Computed values

formula, space group, theory, remark, net magnetic moment [μB/atom]
monoclinic Sr2GeS4, P2_1, PBE, -, 0.0
monoclinic SmTbMn2O6, P2_1/m, r2SCAN+U+rVV10, 4f moments left out, 0.8
LiMnSe2, R3m, r²SCAN, -, 1.0
hexagonal LaIrPbH2, P6_3/mmc, r²SCAN, -, 0.0
orthorhombic Mn4SeS3, Imm2, r²SCAN, -, 0.0
Lu2Cu(SO4)2(TeO3)2, P-1, r²SCAN, -, 0.0
Hf9VIr3Si, P63/mmc, r²SCAN, the magnetic order is undecided, 0.1
Ca3Pu2As3, P63/mcm, PBE, -, 1.6
imiterite Ag2HgS2, -, PBE, -, 0.0
trigonal Ni2GaAlSn, P3m1, PBE, -, 0.0
orthorhombic Ta2VPN, Cmcm, r²SCAN, -, 0.0
orthorhombic Lu2Sc7Cl11, Amm2, r²SCAN, -, 0.0